GGA-PBE predicts that Al at the Ge position (Al<sub>Ge</sub>) (next to 4 Sn) in SnGe<sub>2</sub> [P3m1] (1 of 16 replaced) has an energy of substitution of 0.40 eV.

PET-OMAD-S (machine-learned potential) predicts that a neutral Sn-on-Ge antisite (next to 1 Ge and 3 Sn) in Sn3Ge5 [P-43m] (32-atom cell, Ge-rich) has an E<sub>form</sub> of -0.02 eV.

GGA-PBE gives the (100) facet of NiCoFe [I4mm] (d<sub>slab</sub> = 5.0 Å) an average nearest-neighbor distance of 2.375 Å, a film thickness measured between the outermost atomic centers of 3.595 Å and a shortest nearest-neighbor distance of 2.295 Å.

PET-OMat-S+D3(BJ) (machine-learned potential) predicts that ScCd<sub>2</sub>CuS<sub>4</sub> [I-42m] has a G<sub>VRH</sub> of 13.05 GPa, a Young's modulus E in the Hill approximation of 36.78 GPa, a C<sub>11</sub> of 77.40 GPa, a C<sub>12</sub> of 62.34 GPa, a C<sub>13</sub> of 62.93 GPa and a C<sub>33</sub> of 77.95 GPa.

SevenNet-l3i5+D3(BJ) (machine-learned potential) gives zinc germanium nitride [R3m] a G<sub>VRH</sub> of 72.61 GPa, a Young's modulus E in the Hill approximation of 190.5 GPa, a C<sub>11</sub> of 291.3 GPa, a C<sub>12</sub> of 133.4 GPa, a C<sub>13</sub> of 87.35 GPa and a C<sub>33</sub> of 319.2 GPa.

GGA-PBEsol predicts that the (11-20) surface of CdZnSeTe [P3m1] (8.5 Å film) has an electron affinity of 3.90 eV.

GGA-PBEsol gives Se substituting for Te in Zr6FeTe2 [P31m] (1 in 6) a DOS near E<sub>F</sub> (about ±0.4 eV) of 0.841 states/eV per atom.

WC gives the (111) facet of Ag<sub>3</sub>Ni [Pm-3m] (d<sub>slab</sub> = 4.5 Å) a calculated E<sub>g</sub> of 0.00 eV.